* SnBi3 (Pmm2): vdW-DF3-opt2 E_f 0.04 eV per atom
* Mg3YAu4 (P4/mmm): DFT (LDA) (remark: doubtful: it includes the strain energy of another functional's geometry) E_f -0.67 eV per atom
* GdScO2 (R-3m): DFT (r2SCAN) E_f -3.08 eV per atom
* V3Zn (Pm-3n): hybrid DFT (HSE06) E_f 0.07 eV per atom
* InAl4As4P (R3m): PET-MAD-S 1.6+D3(BJ) (machine-learned potential) E_f -0.55 eV per atom
* K2PtS2 (Cmc2_1): SevenNet-0 (machine-learned potential) E_f -0.94 eV per atom
* SrLaIr (P3m1): hybrid DFT (HSE06) E_f -0.43 eV per atom
* ScHfN2 (R-3m): vdW-DF-cx (remark: doubtful: it includes the strain energy of another functional's geometry) E_f -2.35 eV per atom
* ordered Sn0.25Ge0.75Te (P3m1): DFT (LDA) (remark: doubtful: it includes the strain energy of another functional's geometry) E_f 0.04 eV per atom
* Cs2Ag2TiS4 (C222): DFT (PBEsol) E_f -1.06 eV per atom
* Sr4N2HI (R-3m): DFT (LDA) (remark: doubtful: it includes the strain energy of another functional's geometry) E_f -1.14 eV per atom
* HfNb2 (Cmcm): PET-MAD-S 1.6 (machine-learned potential) E_f 0.05 eV per atom
* ScNbO4 (I4_1/a): mBEEF (remark: doubtful: it includes the strain energy of another functional's geometry) E_f -3.35 eV per atom
* MgGa4P4S (R3m): DFT (r2SCAN) E_f -0.71 eV per atom
* SrCu2SiAs (I4mm): optB88-vdW E_f -0.50 eV per atom
* Hf4GaPC2 (P-6m2): hybrid DFT (HSE06) E_f -1.03 eV per atom
* Y2Zr3Zn2 (R3m): PET-MAD-S 1.6 (machine-learned potential) E_f -0.19 eV per atom
* Pb7Si (R3m): mBEEF (remark: doubtful: it includes the strain energy of another functional's geometry) E_f 0.20 eV per atom
* Zn4S2SeTe (Pm): AM05 (remark: doubtful: it includes the strain energy of another functional's geometry) E_f -0.60 eV per atom
* CdHgSe2 (Cm): hybrid DFT (HSE06) E_f -0.53 eV per atom
* In2Ga3BP6 (Pmm2): DFT (PBEsol) E_f -0.18 eV per atom
* ordered BaIn0.5Al1.5 (Cm): PET-OMat-S (machine-learned potential) E_f -0.29 eV per atom
* In3AlPNSb2 (Pm): DFT (PBEsol) E_f -0.07 eV per atom
* Co4AlInGaGe (Pmm2): r2SCAN+rVV10 E_f -0.10 eV per atom
* LiSc2NbO6 (R3): RPA@r2SCAN E_f -3.25 eV per atom
* SrCaAg2Ni2Si4 (C222): DFT (r2SCAN) E_f -0.35 eV per atom
* SrZnO2 (Cmcm): WC (remark: doubtful: it includes the strain energy of another functional's geometry) E_f -2.15 eV per atom
* Zr3TeSe2 (R32): DFT (PBEsol) E_f -1.27 eV per atom
* ordered Ga0.2In0.8As (Cm): N12 E_f -0.19 eV per atom
* Na3AuS2 (R-3c): r2SCAN+D4 E_f -1.08 eV per atom
* BaCu2TiTe3Se (P1): rev-vdW-DF2 (remark: doubtful: it includes the strain energy of another functional's geometry) E_f -0.72 eV per atom
* ordered MoSn1.5Si0.5 (Fmm2): PET-OMat-S (machine-learned potential) E_f 0.08 eV per atom